Calculated properties

Crystal & Symmetry & System & Theory & Remark & m$_{e}$* [mₑ] & expt. \\
\hline
Ag$_{2}$CdS$_{2}$Se$_{2}$Si & C2, no. 5 & under uniaxial strain of +0.8% in the [010] direction & r2SCAN+D3(BJ) & - & 0.17 & - \\
α-mercuric sulfide & - & +4.5% shear, axes [1-100] and [11-20] & HSE06+D3 & - & 0.54 & unstrained HgS (β, F-43m): electron mass = 0.028 m_e \\
AlGeO$_{6}$Ta & P4$_{2}$nm, no. 102 & - & OFR2 & - & 0.73 & - \\
Ga$_{2}$N$_{5}$Sc$_{3}$ & C2/m, no. 12 & - & r²SCAN & - & 0.48 & - \\
F$_{2}$NbO$_{8}$Ti$_{2}$V & Cm, no. 8 & - & r²SCAN & - & 1.40 & - \\
monoclinic FeNbO4 & P2/c & -1% biaxial strain in the (001) plane & r²SCAN & doubtful & 3.73 & - \\
elemental nitrogen & C2/c, no. 15 & - & rev-vdW-DF2 & - & 2.17 & - \\
Cs$_{2}$H$_{6}$Si & Fm-3m, no. 225 & - & GAM & - & 0.45 & - \\
C$_{2}$H$_{7}$N$_{3}$Se$_{2}$ & P-1, no. 2 & - & vdW-DF2 & - & 1.40 & - \\
RbMg3CdP3 & Pmm2 & - & mBEEF & - & 0.42 & - \\
BrCl$_{5}$Cs$_{2}$Sn & I4mm, no. 107 & lattice fixed to that of Cs$_{2}$GeCl$_{5}$Br & r2SCAN+D3(BJ) & - & 0.52 & - \\
Al$_{4}$As$_{4}$SZn & R3m, no. 160 & -3.6% biaxial strain parallel to (0001) & MS2 & - & 0.34 & - \\
AlGa$_{7}$S$_{3}$Se$_{5}$ & P3m1, no. 156 & - & r2SCAN+D3(BJ) & - & 0.51 & - \\
C10Cl4N4S4 & P21/c & - & r2SCAN+D3(BJ) & doubtful & 4.46 & - \\
ZnHgS2 & P21/m & - & HSE & - & 0.21 & - \\
Na5AgAs2S8 & Pm & -0.75% uniaxial strain along [010] & GGA-PBEsol & doubtful & 0.39 & - \\
Sr$_{2}$Te$_{3}$ & P-1, no. 2 & lattice fixed to that of Sr$_{2}$Se$_{3}$ & r²SCAN & - & 0.14 & - \\
C$_{14}$H$_{12}$N$_{2}$O$_{4}$ & P-1, no. 2 & 6 GPa & r2SCAN+D3(BJ) & doubtful: two programs disagree under rVV10 & 3.40 & - \\
zirconium orthogermanate & P4/nbm, no. 125 & - & AK13 & - & 1.40 & - \\
F$_{3}$H$_{3}$Mo & R3m, no. 160 & 12 GPa & rMS-RPBEl & doubtful & 2.90 & - \\
Bi$_{2}$S$_{4}$Zn & P-3m1, no. 164 & - & r2SCAN+D3(BJ) & doubtful: the gap is so narrow that the bands may be inverted & 0.64 & - \\
C$_{12}$H$_{10}$Cl$_{2}$HgN$_{2}$O$_{4}$ & P-1, no. 2 & 2 GPa & HSE06+D3(BJ) & - & 2.92 & - \\
lead titanium oxide & Amm2, no. 38 & - & WC & - & 0.84 & - \\
RbY2TlSe4 & P-6m2 & - & HSE12s & - & 0.68 & - \\
β-beryllia & - & +1% biaxial strain parallel to (100) & r²SCAN & - & 0.57 & - \\
Al$_{2}$Bi$_{2}$Li$_{4}$S$_{5}$Se$_{3}$ & P1, no. 1 & - & r²SCAN & - & 0.54 & - \\
caesium hexafluoroosmate(V) & R-3m, no. 166 & - & LDA & - & 3.37 & - \\
niobium(V) oxybromide & Aem2, no. 39 & lattice fixed to that of VOBr$_{3}$ & MS1 & - & 5.07 & - \\
BaMg2P2 & I4/mmm & - & HSE & - & 0.30 & - \\
MoNb$_{2}$O$_{8}$ & Cmm2, no. 35 & (001)-plane biaxial strain: +3%, cell clamped out of plane & MGGAC & doubtful & 2.48 & - \\
CdPb$_{5}$S$_{3}$Te$_{3}$ & P3m1, no. 156 & - & GGA-PBEsol & doubtful: the gap is so narrow that the bands may be inverted & 0.18 & - \\
As$_{3}$B$_{7}$Sb$_{4}$ & R3, no. 146 & -1.2% biaxial strain parallel to (0001) & r²SCAN & - & 0.30 & - \\